HSE06 hybrid DFT run on orthorhombic CrRu3 in Imm2, no. 44, neutral Ru on the Cr site (Ru(Cr)), Cr-rich limit, 36-atom supercell (remark: doubtful: it includes the strain energy of another functional's geometry) finished: ΔEf = -1.95 eV